monoclinic HfO2(001) on amorphous SiO2, added Hf atom (bonded to 5 O at 1.91 to 2.16 Å; 1.4 Å into the amorphous SiO2 from the interface) at interstitial Hf (charge +4; 1.4 Å into the amorphous SiO2 from the interface) in a stack; PBEsol ΔSCF on HSE06 geometries (remark: atoms' shifts narrowly missed their lab check; one small model of the interface; includes a wider rearrangement of the stack; atoms move off their sites; a final state kept from drawing electrons into an empty level; the frozen core made Hf's shifts 21% too large in test molecules; includes this model's interface dipole); Hf 4f binding energy shift with respect to the average peak position within the monoclinic HfO<sub>2</sub> without the defect: 1.79 eV; initial-state Hf 4f binding-energy shift with respect to the mean peak position inside the monoclinic HfO<sub>2</sub> without the defect: 1.44 eV; Hf 4f ΔBE, final-state part (ref. mean line inside defect-free m-HfO<sub>2</sub>): 0.35 eV
monoclinic HfO<sub>2</sub>, point defect Ni<sub>i</sub>, charge +2, atom: Hf with 7 O at 2.04 to 2.20 Å, 3.0 Å from the defect; r2SCAN ΔSCF (remark: such values missed their lab check, which had only other elements; the frozen core may make Hf's shifts 10 to 20% too large); ΔE<sub>B</sub>(Hf 4f) relative to the perfect crystal: 0.61 eV; Hf 4f initial-state CLS vs. defect-free bulk: 0.63 eV; final-state relaxation contribution to the Hf 4f BE shift from the perfect-lattice value: -0.02 eV
HfO<sub>2</sub> on In<sub>3</sub>GaZn<sub>2</sub>O<sub>8</sub> (both amorphous), Hf atom (bonded to 7 O at 2.03 to 2.22 Å; 2.1 Å from the defect's centre; 6.1 Å into the amorphous HfO2 from the interface) at an O vacancy (charge +2; 4.4 Å into the amorphous HfO2 from the interface) in a stack; HSE06 ΔSCF (remark: atoms' shifts narrowly missed their lab check; one small model of the interface; includes a wider rearrangement of the stack; atoms move off their sites; the defect has rebonded away from its first site; the frozen core made Hf's shifts 21% too large in test molecules); hafnium 4f binding energy minus its average over the interior of the amorphous HfO<sub>2</sub> lacking the defect: 0.26 eV
InGaZnO4 (P2/m), Hf on In's site next to a vacancy of In, Ga and Zn ordered in rows, charge -2, on the In site with 6 O at 2.15 to 2.21 Å and the In site with 6 O at 2.17 to 2.23 Å, atom: Hf with 6 O at 1.97 to 2.25 Å, part of the defect; r2SCAN ΔSCF (remark: such values missed their lab check, which had only other elements; the frozen core may make Hf's shifts 10 to 20% too large); Hf 4f XPS chemical shift vs. Hf on the Ga site (q = +1): -0.91 eV; initial-state contribution to the Hf 4f core-level shift relative to substitutional Hf on the Ga site in charge state +1: -0.91 eV; final-state relaxation contribution to the Hf 4f BE shift (reference: Hf on the Ga sublattice at charge +1): 0.00 eV
HfO<sub>2</sub> layer on the (001) surface of silicon, Hf atom (bonded to 6 O at 1.98 to 2.17 Å; 2.2 Å into the amorphous HfO2 from the interface) in a stack; r2SCAN ΔSCF on HSE06 geometries (remark: atoms' shifts narrowly missed their lab check; one small model of the interface; the frozen core made Hf's shifts 21% too large in test molecules); Hf 4f BE shift (reference: mean peak position inside the amorphous HfO<sub>2</sub> film): -0.16 eV
MIM structure with a monoclinic HfO<sub>2</sub>(010) dielectric, TiN(001) electrodes and 3.7 × 10¹⁴ cm⁻² of excess O, Hf atom (bonded to 5 O at 1.90 to 2.31 Å; 2.3 Å from the defect's centre; 3.0 Å into the monoclinic HfO2(010) from the electrode's outer plane) at an O vacancy (2.0 Å into the monoclinic HfO2(010) from the electrode's outer plane) in a stack; r2SCAN ΔSCF (remark: atoms' shifts narrowly missed their lab check; one small model of the interface; a lower structure may be missing; a final state screened by an electron from the metal, up to 1 eV under the poorly screened one; the shift's zero is unsure by a few tenths of an eV; the frozen core made Hf's shifts 21% too large in test molecules); Hf 4f binding energy shift referenced to the average in defect-free monoclinic HfO<sub>2</sub>(010) at 3–5.5 Å from the metal: -0.22 eV
o-Hf<sub>0.5</sub>Zr<sub>0.5</sub>O<sub>2</sub>(100) on a-SiO<sub>2</sub>, Hf atom (bonded to 6 O at 1.99 to 2.30 Å and 1 Hf at 3.52 Å; 2.1 Å from the defect's centre; 4.0 Å into the orthorhombic Hf0.5Zr0.5O2 from the interface) at an O vacancy (charge -2; 5.7 Å into the orthorhombic Hf0.5Zr0.5O2 from the interface) in a stack; HSE06 ΔSCF (remark: atoms' shifts narrowly missed their lab check; one small model of the interface; the alloy is an ordered stand-in; the frozen core made Hf's shifts 21% too large in test molecules); Hf 4f binding energy shift with respect to the same atom without the defect: -1.38 eV
HfO<sub>2</sub> on Al<sub>2</sub>O<sub>3</sub> (both amorphous), Hf atom (bonded to 6 O at 1.98 to 2.22 Å; 2.3 Å from the defect's centre; 3.7 Å into the amorphous HfO2 from the interface) at an O vacancy (charge +2; 4.1 Å into the amorphous HfO2 from the interface) in a stack; r2SCAN ΔSCF on HSE06 geometries (remark: atoms' shifts narrowly missed their lab check; one small model of the interface; the frozen core made Hf's shifts 21% too large in test molecules); hafnium 4f binding energy minus its average over the interior of the amorphous HfO<sub>2</sub> lacking the defect: 0.54 eV
HfZrO4 (Pc), N on O's site next to a vacancy of O, polar orthorhombic phase, Hf and Zr in alternate (001) planes, charge +3, on the O site with 2 Hf at 2.04 to 2.14 Å and 1 Zr at 2.17 Å and the O site with 2 Zr at 2.03 to 2.16 Å and 1 Hf at 2.13 Å, atom: Hf with 5 O at 2.05 to 2.10 Å and 1 N at 2.17 Å, 2.2 Å from the defect; HSE06 ΔSCF on r2SCAN geometries (remark: such values missed their lab check, which had only other elements; the frozen core may make Hf's shifts 10 to 20% too large); ΔE<sub>B</sub>(Hf 4f) relative to the perfect crystal: 0.31 eV
HfO<sub>2</sub> on InGaZn<sub>4</sub>O<sub>7</sub> (both amorphous), Hf atom (bonded to 7 O at 2.05 to 2.31 Å; 0.5 Å into the amorphous HfO2 from the interface) in a stack; r2SCAN ΔSCF on HSE06 geometries (remark: atoms' shifts narrowly missed their lab check; one small model of the interface; the frozen core made Hf's shifts 21% too large in test molecules); Hf 4f BE shift (reference: mean peak position inside the amorphous HfO<sub>2</sub> film): -0.26 eV
HfO<sub>2</sub> on InGaZnO<sub>4</sub> (both amorphous), Hf atom (bonded to 6 O at 1.98 to 2.43 Å and 1 F at 2.29 Å; bonded to the added F; 2.2 Å into the amorphous HfO2 from the interface) at an O vacancy with added 2 F (charge 0; 0.8 Å into the amorphous HfO2 from the interface) in a stack; HSE06 ΔSCF (remark: atoms' shifts narrowly missed their lab check; one small model of the interface; includes a wider rearrangement of the stack; atoms move off their sites; the frozen core made Hf's shifts 21% too large in test molecules); hafnium 4f binding energy minus its average over the interior of the amorphous HfO<sub>2</sub> lacking the defect: -0.13 eV
HfO<sub>2</sub> on gallium-terminated (001) GaAs, Hf atom (bonded to 6 O at 1.96 to 2.17 Å; 5.3 Å into the amorphous HfO2 from the interface) in a stack; r2SCAN ΔSCF on HSE06 geometries (remark: atoms' shifts narrowly missed their lab check; one small model of the interface; the frozen core made Hf's shifts 21% too large in test molecules); Hf 4f BE shift (reference: mean peak position inside the amorphous HfO<sub>2</sub> film): -0.42 eV